DFT results

1. interstitial H near the HfO2/GaN(0001) interface, z = 2.4 Å into the GaN from interface 2, GaN N face (000-1) against HfO2, coordination 1 N (q = +1) and 3 Ga (q = -1): HISS (remark: one site in one model; one charge is only metastable; its depth differs with its charge; the same calculation in HSE06 missed its lab check) thermodynamic charge transition level ε(+1/0) referenced to the GaN valence band maximum 6.15 eV
2. an N vacancy with added F near the interface of Si3N4 on the polar faces of GaN, 1.4 Å into the GaN from interface 1, the Ga face, (0001), of GaN against Si3N4: r²SCAN (remark: one site in one model; a metastable level in HSE06; the same calculation in HSE06 missed its lab check) thermodynamic charge transition level ε(+2/+1) referenced to the GaN valence band maximum 2.33 eV, thermodynamic charge transition level ε(+1/0) referenced to the GaN valence band maximum 1.74 eV